First-principles data

binary-encounter-Bethe (BEB) theory on Hartree-Fock orbitals with an ωB97M-V threshold run on gaseous RuBr(CO)2, name: bromodicarbonylruthenium (remark: not checked against measurements; Hartree-Fock's electronic state may differ from DFT's) finished: total electron ionization cross section at 10 eV = 0.118 Å², total electron ionization cross section at 12 eV = 0.825 Å², total electron ionization cross section at 15 eV = 2.47 Å², total electron ionization cross section at 20 eV = 5.02 Å², total electron ionization cross section at 30 eV = 9.13 Å², total electron ionization cross section at 50 eV = 12.6 Å²
HSE06-D3//r²SCAN+rVV10 run on SiMeCl3 adsorbed on bare α-Al2O3(0001), coverage 0.73 per nm², reacted: split into SiCH3Cl2 (on Al and O) and Cl (on Al), 1 Si-Cl bond opened (remark: not checked against measurements; other products may be lower) finished: reactive adsorption energy from the gas (negative if exothermic) = -2.70 eV
r²SCAN molecular dynamics run on α-cristobalite SiO2(101) at a coverage of 4.9 F/nm², recoil ejection of F from the surface, kick 25° from the outward normal at a random open azimuth to the F atom, which has 1 F-Si bond to the surface and is outermost, 1.63 nm² cell at 0 K, one trajectory after a recoil of 8.116 eV finished: E⊥(F) at t = 7.41 fs = 4.44 eV, E⊥(F) at t = 15.56 fs = 2.50 eV, E⊥(F) at t = 26.57 fs = 1.34 eV, E⊥(F) at t = 43.82 fs = 0.79 eV, E⊥(F) at t = 61.56 fs = 0.58 eV
RPBE//PBE0-D3(BJ) run on gas-phase reaction SiH3F → SiH2F + H (remark: not checked against measurements) finished: heat of reaction, ΔH, at 298 K = 359.4 kJ mol⁻¹
HSE06 run on amorphous phase of InGaZnO4 (3 K/ps quench), O vacancy holding one H (charge 0; as H on metal; the missing O was bonded to 1 In, 1 Ga and 1 Zn; nearest metals Ga at 2.0 Å, In at 2.0 Å, Zn at 2.1 Å, Zn at 2.8 Å and Ga at 3.0 Å) (remark: not checked against measurements; a learned potential made the glass; it may ionize in a larger cell) finished: ΔE vs. the mean of the q+1 and q−1 charge states (state q never stable if ΔE > 0) = 1.09 eV
DD-PBE0 on HSE06 geometries run on diamond cubic Si in Fd-3m, Cl_Si defect, charge +2, spin 1/2, about C2v symmetry, nucleus: Si with 4 Si at 2.35 to 2.37 Å, 3.54 Å from the atom with the most spin, mean of 4 alike finished: ∫(ρ↑ − ρ↓) dV over the atom's Voronoi cell = 0.011 electrons
CCSD(T)//ωB97X-D3(BJ) run on e + MoOF3 → F + MoOF2+ + 2e (dissociative ionization, gas phase) (remark: not checked against measurements; some of this molecule's thresholds have a large triples correction) finished: 0 K thermochemical threshold energy = 14.15 eV
r2SCAN run on Mn solute at the Σ5(210)[001] STGB in fcc Ir, substitutional at an Ir site 3.7 Å from the GB plane, one solute per 0.83 nm² (remark: this method missed its lab check) finished: segregation energy relative to a substitutional site in bulk Ir (negative = favorable segregation) = -0.05 eV
harmonic transition-state theory on rev-vdW-DF2 run on the reaction Ti(CH3CH(CH2)CH3)Br3* → Ti(CH3C(CH2)CH3)Br3* + H* on Al-terminated γ-TiAl(110) (remark: this method missed its lab check on barriers; further bonds break past the saddle) finished: log10 kf(200 °C) in s⁻¹ = 5.5, log10 kf(300 °C) in s⁻¹ = 6.8, log10 kf(400 °C) in s⁻¹ = 7.7, common logarithm of the rate constant of the back reaction in s⁻¹ per site, at 300 °C and unit coverages = 7.4
transition-state theory on ωB97M(2)//ωB97M-V run on gas-phase reaction Ge(acac)2 + H2O → Ge(OH)(acac) + Hacac, acac: acetylacetonato (remark: not checked against measurements; the barrier from the reactants' complex may be much higher) finished: log10 of the effective first-order rate constant in s⁻¹ for 100 Pa of coreactant at 200 °C = -1.9, log10 of the effective first-order rate constant in s⁻¹ for 100 Pa of coreactant at 300 °C = -1.1, log10 of the effective first-order rate constant in s⁻¹ for 100 Pa of coreactant at 400 °C = -0.5
harmonic transition-state theory on RPBE//rev-vdW-DF2 run on the reaction CF3C(O)2CHC(CF3)O* → hfac* + O* on Ru(0001), hfac: hexafluoroacetylacetonate finished: log10 kf(200 °C) in s⁻¹ = 10.0, log10 kf(300 °C) in s⁻¹ = 10.5, log10 kf(400 °C) in s⁻¹ = 10.9, common logarithm of the rate constant of the back reaction in s⁻¹ per site, at 300 °C and unit coverages = 1.7
r²SCAN+rVV10 run on single Sn atom adsorbed on Co(0001) (remark: this method missed its lab check on barriers) finished: adatom migration barrier for hopping in the most favorable direction = 0.098 eV
harmonic transition-state theory on optB88-vdW//rev-vdW-DF2 run on reaction Pt(MeCp)(CH3)3* → Pt(CH3)3* + (MeCp)* on Si-terminated PtSi(011) (axes b < a < c) (remark: the same calculation in rev-vdW-DF2 missed its lab check on barriers; further bonds break past the saddle) finished: log10 kf(200 °C) in s⁻¹ = 4.7, log10 kf(300 °C) in s⁻¹ = 6.0, log10 kf(400 °C) in s⁻¹ = 6.9, common logarithm of the rate constant of the back reaction in s⁻¹ per site, at 300 °C and unit coverages = -10.0, log10 of the fraction of gas-phase collisions with the surface that lead to reaction at 300 °C = -2.9
r2SCAN run on Si2 Ta1 in P6222, F_i defect, additional low-energy F_i geometry, neighbours Si ×2 and Ta ×1, nearest pristine-lattice Si site at 1.16 Å finished: q_Bader(F) = -1.02 e, F Bader volume = 8.5 Å^3
r2SCAN run on amorphous In-Zn oxide (In:Zn = 1:1), O atom (bonded to 3 In and 1 Zn; 3.54 Å from the defect) at interstitial H (charge +1; as a hydroxyl; nearest metals In at 2.5 Å, In at 2.6 Å, In at 2.9 Å, In at 3.2 Å and Zn at 3.2 Å) (remark: not checked against measurements; a learned potential made the glass; includes a lasting rearrangement of the glass; without the cell's charged background, about 0.2 eV higher per unit of positive charge; with the core hole its sign may differ) finished: initial-state O 1s core-level shift (CLS) from the mean O binding energy in the defect-free film = -0.01 eV, defect-induced initial-state shift in the O 1s binding energy of the same atom = 0.03 eV
PBEsol run on hydroxylated wurtzite ZnO(0001) surface at a bridging OH coverage of 5.6 nm⁻², band of the bend of OH bonded to three Zn (the higher in wavenumber of 2 such; 2 modes per cell) at the reacting site before the step O-H* + SiMe3(NMe2) → O-SiMe3* + HNMe2, in-plane cell area of 1.1 nm² (remark: not checked against measurements; the slab has an unscreened polarization field) finished: IIR per cell (E ⊥ surface) = 1.7 km/mol